DFT results

[r²SCAN] AuTa2S4 (space group Imm2): shear modulus = 29 GPa, Young's modulus = 77 GPa
[r²SCAN] W₄Nb₅ (space group I4/mmm, no. 139): shear modulus = 69 GPa, Young's modulus = 187 GPa
[r²SCAN] Ba2Sr(AsO4)2 (space group R-3m): shear modulus = 37 GPa, Young's modulus = 97 GPa
[r2SCAN+rVV10] PtGeS (space group Pca2₁, no. 29): shear modulus = 88 GPa, Young's modulus = 222 GPa
[r²SCAN] RuMgLaSrO₆ (space group P2₁, no. 4): shear modulus = 79 GPa, Young's modulus = 201 GPa
[r²SCAN] Al₉Mn₃Ca (space group C2/m, no. 12): shear modulus = 66 GPa, Young's modulus = 156 GPa
[r²SCAN] NiTaGe (space group Pnma, no. 62): shear modulus = 83 GPa, Young's modulus = 221 GPa
[r²SCAN] LiHf2Al3 (space group R-3m): shear modulus = 86 GPa, Young's modulus = 204 GPa
[r²SCAN] Zn2GaV3O11 (space group P-1): shear modulus = 42 GPa, Young's modulus = 114 GPa
[r2SCAN+rVV10] PtYGd (space group Pnma, no. 62): shear modulus = 25 GPa, Young's modulus = 67 GPa
[r²SCAN] BaLaGa3O7 (space group Cmm2): shear modulus = 45 GPa, Young's modulus = 117 GPa
[r²SCAN] Al₈CoFe₂ (space group C2/m, no. 12): shear modulus = 69 GPa, Young's modulus = 170 GPa